Calculated properties

## Rh2NpGe2 (space group I4/mmm), +4.5% [001] uniaxial strain, lateral dimensions fixed
BEEF-vdW results
remark: doubtful: the cell isn't fully relaxed
total magnetic moment per atom: 0.90 Bohr magnetons per atom

## full-Heusler AlFeCo2, +1.6% equibiaxial strain in (110)
HSE06 results
total magnetic moment per atom: 1.26 Bohr magnetons per atom
experimental value: unstrained AlFeCo2 (Fm-3m): saturation moment per atom 1.32 μB (low temperature compared to Tc, SQUID magnetometry)

## Ba3Tb2O5Cl2 (space group I4/mmm), -1.2% biaxial strain in the (110) plane
PBEsol results
total magnetic moment per atom: 1.00 Bohr magnetons per atom

## MnC2N2S2 (space group C2/m), spins up-up-down
r2SCAN+D3(BJ) results
total magnetic moment per atom: 0.24 Bohr magnetons per atom

## Cu3Co5 (space group Pmm2), on the lattice of Rh3Co5
r2SCAN results
total magnetic moment per atom: 1.17 Bohr magnetons per atom

## CuTiF6 (space group P-31c)
PBEsol results
total magnetic moment per atom: 0.12 Bohr magnetons per atom

## GaPdRhNi (space group F-43m), +2% equibiaxial strain in (001)
LDA results
total magnetic moment per atom: 0.18 Bohr magnetons per atom

## KOsOCl4 (space group C2/m), +0.8% uniaxial strain along [010]
rev-vdW-DF2 results
total magnetic moment per atom: 0.13 Bohr magnetons per atom

## HfFe2B2 (space group I4/mmm)
PBEsol+SOC results
total magnetic moment per atom: 0.00 Bohr magnetons per atom

## Fe3Co13 (space group Amm2)
vdW-DF2 results
total magnetic moment per atom: 1.71 Bohr magnetons per atom

## CoPt5Cu4 (space group P4/mmm)
PBEsol results
total magnetic moment per atom: 0.27 Bohr magnetons per atom

## Cu4Pd2Co (space group R3m)
PBEsol results
total magnetic moment per atom: 0.26 Bohr magnetons per atom